## β-molybdenum monoboride [Cmcm, #63]
r2SCAN results
longest distance from B to its first shell of neighbours: 1.847 Å

## InB3P3As [Cm, #8], at 2 GPa
r2SCAN results
longest distance from B to its first shell of neighbours: 2.260 Å
change in volume: -1.717 %

## Pd2B [Pnnm, #58], uniaxial strain ∥ [010]: -0.8%
r2SCAN results
longest distance from B to its first shell of neighbours: 2.134 Å
mean transverse strain: 0.375 %

## MnBAsO [Pmc21, #26], at 3 GPa
PBEsol results
longest distance from B to its first shell of neighbours: 1.384 Å
change in volume: -4.644 %

## PdPtB [P2/m, #10], under biaxial strain of +2.25% in the (001) plane
r2SCAN results
longest distance from B to its first shell of neighbours: 2.177 Å
strain normal to the (001) plane: -3.260 %

## Mg2Pt4B [Cmmm, #65], at 9 GPa
r2SCAN results
longest distance from B to its first shell of neighbours: 2.069 Å
change in volume: -4.543 %

## BaBF5 [Pmn21, #31], under biaxial strain of +1% in the (001) plane
HSE06 results
longest distance from B to its first shell of neighbours: 1.416 Å

## orthorhombic iron tetraboride
r2SCAN results
longest distance from B to its first shell of neighbours: 2.124 Å

## SrIr2B2 [Fddd, #70], under biaxial strain of +4.5% in the (001) plane
r2SCAN results
longest distance from B to its first shell of neighbours: 2.196 Å
strain normal to the (001) plane: -4.456 %

## Hf2B3C [Imm2], -2% uniaxial strain along [010]
r2SCAN results
longest distance from B to its first shell of neighbours: 1.803 Å
mean transverse strain: 0.523 %

## dimanganese boride [Fddd, #70], under biaxial strain of +1.5% in the (100) plane
r2SCAN results
longest distance from B to its first shell of neighbours: 2.167 Å
strain normal to the (100) plane: -0.909 %

## C6H8B2O4 [P-1, #2], under biaxial strain of +1.2% in the (010) plane
HSE06+D3 results
longest distance from B to its first shell of neighbours: 1.560 Å
strain normal to the (010) plane: -1.436 %

## Cu4AlGa2BS8 [C2, #5], under biaxial strain of -1% in the (001) plane
HSE06 results
longest distance from B to its first shell of neighbours: 1.958 Å

## orthorhombic dichromium boride, under biaxial strain of +1.2% in the (001) plane
r2SCAN results
longest distance from B to its first shell of neighbours: 2.209 Å
strain normal to the (001) plane: -0.638 %

## FeB-type manganese monoboride [Pnma, #62]
r2SCAN results
longest distance from B to its first shell of neighbours: 1.798 Å